Calculated properties

[DFT-HSE06] RuTi2Zn (No. 123), ε_[001] = +2%, uniaxial: lowest optical phonon at the zone centre (negative if imaginary) = 152.8 cm⁻¹